Calculated properties

According to r²SCAN, the (100) surface of FePd2Cu (I4/mmm) (3.9 Å film) has a calculated bandgap energy of 0.00 eV.
According to HSE06, Ta$_3$Mn$_3$Co$_3$Al$_2$Ga (Imm2) has a calculated bandgap energy of 1.36 eV.
At the HISS level, a (010) film of MgCdS2 (about 13 Å thick, with Zn for the outermost Mg) shows a calculated bandgap energy of 1.62 eV.
At the rMS-RPBEl level, the (10-10) surface of Sc3Rh2In3 (P-62m) (6.4 Å film) shows a calculated bandgap energy of 0.00 eV.
According to HSE06, the (100) surface of NaAlI4 (I-4) (17.8 Å film) has a calculated bandgap energy of 4.83 eV.
At the BEEF-vdW level, TaNi$_2$AlGe$_2$ (I4mm) shows a calculated bandgap energy of 0.00 eV.
At the r2SCAN+SOC level, the (11-20) LaPd$_2$Ga surface (P6$_3$/mmc) (11.0 Å thin film) shows a calculated bandgap energy of 0.00 eV.
According to BEEF-vdW, the (101) Hf$_4$CuP surface (P4/mcc) (8.1 Å thin film) has a calculated bandgap energy of 0.00 eV.